First-principles data

Compound & Space group & Functional & Result \\
\hline
C28H28CoN2O6 & #2 & r2SCAN+rVV10 & average Bader charge of N -1.31 e; average Bader charge of H 0.06 e; average Bader charge of Co 1.48 e; average Bader charge of C 0.25 e; average Bader charge of O -1.23 e \\
Mo3NiPtN & #198 & r2SCAN & average Bader charge of Mo 0.96 e; average Bader charge of Ni -0.19 e; average Bader charge of Pt -1.18 e; average Bader charge of N -1.50 e \\
LaNi2Cu2 & #139 & r2SCAN & average Bader charge of La 1.44 e; average Bader charge of Ni -0.53 e; average Bader charge of Cu -0.19 e \\
TlPaBr6 & #148 & r2SCAN+rVV10 & average Bader charge of Tl 0.74 e; average Bader charge of Pa 2.43 e; average Bader charge of Br -0.53 e \\
V3N2 & R-3c & r2SCAN & average Bader charge of V 1.15 e; average Bader charge of N -1.73 e \\
Cs2NaCaF6 & #225 & r2SCAN & average Bader charge of Cs 0.92 e; average Bader charge of Na 0.90 e; average Bader charge of Ca 1.65 e; average Bader charge of F -0.73 e \\
OsCl2F2 & Cmmm & r2SCAN+rVV10 & average Bader charge of Os 1.84 e; average Bader charge of Cl -0.31 e; average Bader charge of F -0.61 e \\
Co5Pd & #65 & r2SCAN & average Bader charge of Co 0.12 e; average Bader charge of Pd -0.60 e \\
Co6Ga5 & C2/m & r2SCAN & average Bader charge of Co -0.17 e; average Bader charge of Ga 0.20 e \\
Fr2PoCl6 & #225 & r2SCAN+rVV10 & average Bader charge of Fr 0.89 e; average Bader charge of Po 1.99 e; average Bader charge of Cl -0.63 e \\
Hf2Pd3 & #63 & r2SCAN & average Bader charge of Hf 1.73 e; average Bader charge of Pd -1.15 e \\
Ca6GaSn2 & P-62m & r2SCAN & average Bader charge of Ca 1.30 e; average Bader charge of Ga -2.79 e; average Bader charge of Sn -2.50 e \\
SrMg4Ag & Pmma & r2SCAN & average Bader charge of Sr 1.25 e; average Bader charge of Mg 0.63 e; average Bader charge of Ag -3.75 e \\
BaPuF6 & #166 & r2SCAN+U & average Bader charge of Ba 1.78 e; average Bader charge of Pu 2.78 e; average Bader charge of F -0.76 e \\
LuTa3O9 & Pnma & r2SCAN & average Bader charge of Lu 2.29 e; average Bader charge of Ta 3.05 e; average Bader charge of O -1.27 e \\
Ba4PdN & C2/m & r2SCAN+rVV10 & average Bader charge of Ba 0.84 e; average Bader charge of Pd -1.53 e; average Bader charge of N -1.84 e \\
Si6O7Cl10 & #11 & r2SCAN+rVV10 & average Bader charge of Si 3.25 e; average Bader charge of O -1.68 e; average Bader charge of Cl -0.77 e \\
GaAl2 & #62 & r2SCAN & average Bader charge of Ga -0.72 e; average Bader charge of Al 0.36 e \\
Sr2Zn & #12 & r2SCAN & average Bader charge of Sr 0.93 e; average Bader charge of Zn -1.85 e \\
InCrTe2 & P-3m1 & r2SCAN+rVV10 & average Bader charge of In 0.54 e; average Bader charge of Cr 0.98 e; average Bader charge of Te -0.76 e \\
Sc2Mg2Fe & #139 & r2SCAN & average Bader charge of Sc 1.22 e; average Bader charge of Mg -0.22 e; average Bader charge of Fe -2.00 e \\
CrPt9In2 & P4/mmm & r2SCAN & average Bader charge of Cr 1.22 e; average Bader charge of Pt -0.39 e; average Bader charge of In 1.13 e \\
Sc2AsTe & R3m & r2SCAN & average Bader charge of Sc 1.60 e; average Bader charge of As -1.88 e; average Bader charge of Te -1.31 e \\
Ti2V2C3 & #12 & r2SCAN & average Bader charge of Ti 1.62 e; average Bader charge of V 1.24 e; average Bader charge of C -1.90 e \\